{"formula": "amorphous In-Ga-Zn oxide (In:Ga:Zn = 2:3:1)", "case": "Ga atom (neighbours O at 1.88, 1.91 and 1.91 Å; nearest metal Zn at 2.66 Å; 3.56 Å from the defect) with the most spin in its sphere at an O vacancy holding one H (charge 0; as H on metal; the missing O was bonded to 1 In, 2 Ga and 1 Zn; nearest metals Ga at 1.8 Å, Ga at 2.2 Å, In at 2.4 Å, Zn at 2.9 Å and Ga at 3.6 Å)", "xc": "DFT-r2SCAN", "remark": "not checked against measurements; a learned potential made the glass; it may ionize in a larger cell; this method's Ga and In couplings were 30 to 70% too small in two measured radicals; the isotropic part lacks core polarization; this form is never the stable one in HSE06", "isotropic ⁶⁹Ga hyperfine coupling [MHz]": 2794, "principal ⁶⁹Ga hyperfine value (smallest in size) [MHz]": 2746, "principal ⁶⁹Ga hyperfine value (middle in size) [MHz]": 2747, "principal ⁶⁹Ga hyperfine value (largest in size) [MHz]": 2889}
{"formula": "amorphous oxide of Ga and Zn in the atomic ratio 5:1", "case": "Ga atom (neighbours O at 1.79, 1.87 and 1.94 Å; nearest metal Ga at 3.01 Å; 1.7 Å from the defect) at an O vacancy (charge +1; the missing O was bonded to 3 Ga; nearest metals Ga at 1.5 Å, Ga at 1.7 Å, Ga at 3.0 Å, Ga at 3.2 Å and Ga at 3.6 Å)", "xc": "LAK on r2SCAN geometries", "remark": "not checked against measurements; a learned potential made the glass; the isotropic part lacks core polarization; this form is never the stable one in HSE06", "isotropic ⁶⁹Ga hyperfine coupling [MHz]": 751, "principal ⁶⁹Ga hyperfine value (smallest in size) [MHz]": 699, "principal ⁶⁹Ga hyperfine value (middle in size) [MHz]": 704, "principal ⁶⁹Ga hyperfine value (largest in size) [MHz]": 850}